- Hf2ZrRh (#123), -0.8% uniaxial strain parallel to [110]: r2SCAN+SOC mean atomic volume 19.7 Å³ per atom
- InB3AsPSb2 (P1): hybrid DFT (HSE06) theoretical VBM–CBM gap 0.60 eV
- CaBi2ZrO6 (#148): MACE-MPA-0 (machine-learned potential) mean atomic volume 15.9 Å³ per atom
- AlAsO4 (P3121), -0.75% biaxial strain in the (0001) plane: DD-RSH-CAM theoretical lowest direct bandgap 9.486 eV